* TS of the protolysis SiCl3F(g) + HCl(g) → SiCl4(g) + HF(g), along the singlet reaction coordinate: ωB97X-D3(BJ) incipient H–F bond distance 1.25 angstrom, BO_Mayer(H–F) of the forming bond 0.32
* reactant-side complex in the gas-phase protolytic ligand exchange AlF3 + (CH3)3CNH2 → Al((CH3)3CNH)F2 + HF, multiplicity: singlet: ωB97X-D3(BJ) H–F distance (bond formed in the reaction) 2.68 angstrom, H-F Mayer bond order (bond formed by the reaction) 0.00